Compound  Symmetry  Case  Theory  Remark  Result
gamma-TiCu  P4/nmm  (100) surface, 4.6 Å film  GGA-PBE  -  work function 3.66 eV
chromium silicon telluride (CrSiTe3)  -  Si_Cr^{0} in a sheet, calculated in a cell of 30 atoms  LAK  doubtful: the moment doesn't fit the electron count, so bands are partly filled on this k-mesh  net spin moment of the cell 15.5 μB; largest spin moment on one atom 3.346 μB
tetragonal silicon disulfide  No. 122  V_S^{0}, supercell of 24 atoms, under silicon-rich conditions  PET-MAD-S 1.6 (machine-learned potential)  -  formation energy 1.33 eV
orthorhombic CdAs (cadmium arsenide)  No. 61  (001) surface plane, d_slab = 4.1 Å  GGA-PBE  -  ionization energy 4.56 eV